First-principles data

crystal & space group & case & functional & shortest N···N pair distance d$_{min}$ [Å] \\
\hline
orthorhombic Ti$_4$Ta$_4$C$_7$N & Fdd2 & pair in the far arrangement & DFT (r2SCAN) & 5.381 \\
Cd2Sn4Zn2O7N & P1 & close pair & r2SCAN+D3(BJ) & 3.066 \\
Hf8Zr2C7N & Cc & far pair & DFT (r2SCAN) & 5.694 \\